Formula & Space group & Case & Method & Remark & Result \\
\hline
CHC(C)N adsorbed on Co/Si-terminated CoSi2(110) & - & - & rev-vdW-DF2 & - & intra-adsorbate C–N bond length 1.34 Å \\
SiH2Cl adsorbed on Si-terminated IrSi(011) (axes b < a < c) precovered with 4.4 PF3 per nm² & - & 1.57 nm² cell & r2SCAN+rVV10//rev-vdW-DF2 & the same calculation in rev-vdW-DF2 missed its lab check on clean surfaces & formation energy taking SiH$_{4}$(g), HCl(g) and H$_{2}$(g) as reference states -1.74 eV; adsorption energy difference from the bare surface (positive if weaker) 0.95 eV \\
amorphous In-Zn oxide (In:Zn = 1:5) & - & Zn atom (with a share of the trapped electrons; neighbours O at 1.94, 1.95 and 2.07 Å; nearest metal Zn at 2.42 Å; 4.34 Å from the defect) at interstitial H (charge -1; as a hydroxyl; nearest metals Zn at 2.4 Å, Zn at 2.4 Å, In at 2.6 Å, Zn at 2.7 Å and In at 2.9 Å) & r²SCAN & not checked against measurements; a learned potential made the glass; it may ionize in a larger cell; metals trap two of the electrons, and in HSE06 such forms are almost never as stable as charge +1; without the cell's charged background, about 0.2 eV higher per unit of positive charge; with the core hole its sign may differ & Zn 1s binding energy shift in the initial-state approximation, relative to the Zn mean in the pristine film 0.58 eV; ΔE$_{B}$(Zn 1s, initial state) with respect to the same site in the defect-free cell 0.45 eV \\
the aqueous cleavage of the Si-O bond of SiF3-OSiH3 (a cluster model of SiO2) by water & - & 4 further explicit waters, in pure water, an alternative to the lowest path found, associative path & DLPNO-CCSD(T)/CBS//B3LYP-D4 plus ωB97M-V/SMD solvation & this method missed its lab check & Gibbs free energy barrier at 25 °C (largest rise from the reactants or any preceding minimum) 43.6 kJ/mol \\
cubic CoSi & P2$_{1}$3 & freestanding 1.77 nm thick membrane with (111) surface orientation, made, 28 atomic layers, unlike faces with the top one Co-terminated and cut 0.71 Å above the next Si layer, 300 K, current along [10-1] & r²SCAN & not checked against measurements; magnetic here, unlike the bulk, perhaps spuriously; functionals differ widely on its moments & width-normalised ballistic conductance for a chemical potential shift of -0.2 eV 3.15 G₀/nm; width-normalised ballistic conductance for a chemical potential shift of -0.1 eV 1.93 G₀/nm; width-normalised ballistic conductance for a chemical potential shift of +0.1 eV 2.21 G₀/nm; width-normalised ballistic conductance for a chemical potential shift of +0.2 eV 3.67 G₀/nm \\
H$_{2}$ adsorbed on the clean m-HfO$_{2}$(001) surface & - & coverage 0.95 per nm², intact & r2SCAN+rVV10 & the surface is metastable, as it has a lower form & deformation energy of the surface 0.01 eV; E$_{def}$(adsorbate) 0.01 eV; E$_{int}$ between the deformed adsorbate and surface -0.29 eV; nonlocal correlation contribution to the adsorption energy (dispersion) -0.07 eV; zero-point vibrational energy difference upon adsorption 0.13 eV; highest-frequency harmonic mode of the adsorbate 4130 cm⁻¹ \\
BaTiO$_{3}$ perovskite with 2 N on O sites and 1 oxygen vacancy per 8 f.u. & - & lowest arrangement found, stress-free, space group P1, pseudocubic axes a ≤ b ≤ c, single domain at 0 K and fixed strain & r2SCAN+rVV10 with PBEsol's Born charges and ε∞ & this method missed its lab check; functionals disagree over twofold along one direction; the cell is polar, so this may be a frozen ferroelectric's response & isotropic average of the static dielectric tensor 87.8; ε$_{a}$(0) 190; b-axis static k value 39.9; c-axis static dielectric constant 33.3 \\
wurtzite ZnO alloyed with Na and B at 8.33% and 8.33% of the cation sites, respectively & - & stress-free, one quasi-random Zn40Na4B4O48 cell & r2SCAN+rVV10 & - & effective coordination number of Zn 3.8; mean bond length at Zn sites 1.961 Å; effective coordination number of Na 4.0; mean bond length at Na sites 2.189 Å; effective coordination number of B 3.2; mean bond length at B sites 1.421 Å \\
amorphous In-Ga-Zn oxide (In:Ga:Zn = 1:3:6) & - & O atom (bonded to 1 In, 1 Ga and 2 Zn; to 1 In, 1 Ga and 1 Zn without the defect; 2.98 Å from the defect) at an O vacancy (charge +2; the missing O was bonded to 1 Ga and 2 Zn; nearest metals Zn at 2.3 Å, Zn at 2.4 Å, Zn at 2.9 Å, Ga at 3.0 Å and Ga at 3.1 Å) & LAK on r2SCAN geometries & such values missed their lab check; a learned potential made the glass; includes a lasting rearrangement of the glass; the sign means little, as η is near 1 & oxygen-17 quadrupolar coupling C_Q -3.19 MHz \\
rearranged form of fluorinated α-Al2O3(1-102), with terminal F and bridging F, after adsorbing 4.9 HF per nm² & - & reaction HF(g) → HF(surface, split or whole), 1.22 nm² cell & RPBE//r2SCAN+rVV10 & not checked against measurements; a rebuilt layer, which a real surface needn't reach & mean energy change of the reaction on going from zero to this coverage -0.82 eV; interval-averaged reaction energy (coverage from 3.3/nm² to the current coverage) -0.55 eV \\
Si dangling bond (backed by two Si and one O) with added F near the interface of HfO2/SiO2 on Si(001) (model 2) & - & 0.6 Å into the Si from interface 1, the upper (001) face of Si against SiO2 & r²SCAN & one site in one model; the site was built around H, so may be tight; a lower structure may be missing; not checked against measurements & F binding energy at fixed charge state q = 0 (free-atom reference, positive = bound) 6.35 eV; binding energy relative to an isolated F atom with the Fermi level at the Si valence band maximum (positive = bound) 6.35 eV; dissociation energy to release a free F atom with the Fermi level at midgap of Si (positive if bound) 6.35 eV; energy gained on binding a free fluorine atom when the Fermi level lies at the conduction band minimum of silicon 6.35 eV \\
substitutional nitrogen (N_O) near the interface in an amorphous Al$_{2}$O$_{3}$-on-InGa$_{3}$Zn$_{2}$O$_{8}$ stack, both layers amorphous & - & 2.5 Å into the amorphous InGa3Zn2O8 from interface 1, at a site bonded to 2 Ga + 2 Zn & HISS & one site in one model; includes a wider rearrangement of the stack; not converged with the cell's size; an unsure charge correction; the same calculation in HSE06 missed its lab check & thermodynamic transition level ε(+5/-1) relative to the valence band maximum of amorphous InGa$_{3}$Zn$_{2}$O$_{8}$ 2.72 eV \\
SiO$_{2}$ on polar-face GaN & - & N atom (bonded to 1 Si at 1.68 Å and 3 Ga at 2.05 to 2.07 Å; bonded to the added Si; 1.4 Å into the GaN from the interface at the Ga face (0001) of GaN) at a Ga dangling bond (backed by three N) with Si in place of the Ga (charge +2; 1.3 Å into the GaN from the interface at the Ga face (0001) of GaN) in a stack & r2SCAN ΔSCF on HSE06 geometries & atoms' shifts narrowly missed their lab check; one small model of the interface & N 1s binding energy minus its average over interior sites of the GaN without the defect 1.46 eV \\
the reaction AlH3(N(CH3)3)* → AlH2(N(CH3)3)* + H* on Al/Ni-terminated NiAl(110) precovered with 1.2 iPr-dad per nm² & - & 1.64 nm² cell, iPr-dad: 1,4-diisopropyl-1,4-diazabutadiene & RPBE//rev-vdW-DF2 & the clean surface's cell may differ in width & transition-state destabilization relative to the clean surface, both energies referenced to the gas (positive = less stable) 0.92 eV \\
the intermediate in the aqueous cleavage of the Si-O bond of Si(OSiH3)2(CH3)-OSiH3 (a cluster model of a low-k organosilicate) by HF2⁻ with NH4⁺ & - & 3 further explicit waters, etchant at 1 mol/L, its parts already together, associative path; at this point: adduct & B3LYP-D4/C-PCM & - & angle between the newly formed bond and the leaving-group bond 175 degrees \\
tungsten on the Al sublattice at the Σ5 (310)[001] symmetric tilt grain boundary in L1₂-ordered Al$_{3}$Sc & - & 1.89 solute atoms per nm² & PBEsol + Landauer transport & the same calculation in r2SCAN missed its lab check on pure metals' clean boundaries; may not be converged & excess specific resistance relative to the clean boundary -0.040 fΩ m²; area-normalized resistance 1.72 fΩ m²; ⟨R⟩, average electron reflection probability 50.0 %; G/A (Landauer) 0.2907 ×10¹⁵ S/m² \\
orthorhombic Ni$_{2}$Si & Pnma & lithium diffusion by exchange with a vacancy, on Ni's site, paired with a vacancy of Ni, axes b < a < c & r²SCAN & not checked against measurements; activation energies built on it missed their lab check & migration energy along [010] 1.41 eV; upper bound on the migration barrier within the (001) plane 1.46 eV; upper bound on the migration barrier for three-dimensional diffusion 1.63 eV; peak energy of the highest impurity–vacancy exchange step, measured from the most strongly bound impurity–vacancy pair 1.34 eV \\
Al$_{2}$O$_{3}$ on (001)-oriented Si & - & Al atom (bonded to 4 O at 1.69 to 1.82 Å; 3.3 Å from the defect's centre; 2.7 Å into the amorphous Al2O3 from the interface) at a Si dangling bond (backed by two Si and one O) with P in place of the Si (charge 0; 0.5 Å into the Si from the interface) in a stack & PBEsol ΔSCF on HSE06 geometries & atoms' shifts narrowly missed their lab check; one small model of the interface; the frozen core made Al's shifts 12% off in test molecules & ΔE$_{B}$(Al 2p) relative to the same atom in the defect-free system -0.08 eV; contribution of initial-state effects to the aluminum 2p XPS shift compared with the same atom without the defect -0.04 eV; ΔE$_{B}$^final(Al 2p), screening term only, vs. the same atom without the defect -0.04 eV \\
pristine Ag(111) & - & ordered monolayer of the carboxylic acid C13H10O2 (R-COOH → RCOO* + ½ H2, R = biphenyl-4-yl), 4.63 molecules per nm², 2 per cell & rev-vdW-DF2 & this kind of calculation missed its lab check & d$_{SAM}$ (top uncoated-surface atom to top adsorbate atom, excl. H) 11.2 Å \\
Ge(111)-H surface & - & reaction GeH3SiH3(g) + H* → SiH3* + GeH4(g) (exchange with a surface group; the two bonds swap partners) at a surface Ge atom, 1.25 nm² cell & r2SCAN+rVV10 & - & Si-Ge internuclear distance across the new bond in the optimized product structure 2.39 Å \\
an O vacancy with added H and OH near the interface of nitrided SiO2 on the polar faces of 4H-SiC & - & 0.9 Å into the amorphous SiO2 from interface 1, the Si face, (0001), of 4H-SiC against nitrided SiO2 & r²SCAN & one site in one model; a lower structure may be missing; the same calculation in HSE06 missed its lab check & thermodynamic transition level ε(+2/0) relative to the 4H-SiC valence band maximum 0.60 eV \\
reaction Ti(N(CH3)2)Cl2* → TiCl2* + N(CH3)2* on Si-terminated C49-TiSi2(021) (axes a < c < b) & - & - & RPBE//rev-vdW-DF2 & - & reaction barrier measured from the adsorbed reactant 0.32 eV \\
Al3Ta & I4/mmm & interstitial O next to a vacancy of Al, vacancy on the 4d Al site, D022 structure & r²SCAN & - & ΔV$_{rel}$, 256-site supercell 3.9 Å^3; d$_{min}$(defect–Al) 1.89 Å; O–vacancy-centre distance 2.05 Å; Q$_{Bader}$(O), defect atom -1.86 e \\
reaction Mo((CH3)3CN)2Cl2* → Mo((CH3)3CN)Cl2* + (CH3)3CN* on Mo(110) precovered with 3.4 C2H5 per nm² & - & 1.75 nm² cell & harmonic transition-state theory on RPBE//rev-vdW-DF2 & it may split as it lands; may be too fast, as any rise to the separated fragments isn't counted & log10 k$_{fwd}$ (s⁻¹) at 200 °C -1.9; log10 k$_{fwd}$ (s⁻¹) at 300 °C 0.5; log10 k$_{fwd}$ (s⁻¹) at 400 °C 2.2 \\